Computed values

Task: estimate the r2SCAN+rVV10 result for Sn$_7$Ni$_2$Ca$_3$ in Cmmm.
Answer: photon-energy span of the hyperbolic band 0.00 eV, chroma 7, L* colour parameter 76, a* value 5, yellowness (b*) -6 and plasma energy (minimum over polarisation directions) 2.86 eV

Q: What does r2SCAN+rVV10 give for CuMg$_2$Ba$_2$P$_3$ in P6$_3$/mmc?
A: The maximum acousto-optic figure of merit M$_2$ for longitudinal waves is 6.63 10⁻¹⁵ s³/kg, the maximum Brillouin figure of merit n⁷p²/(ρv) is 503 10⁻⁹ m² s/kg, the mean refractive index change per unit pressure is 4.80 10⁻³ per GPa and the largest stress-optical coefficient is 12.92 per TPa.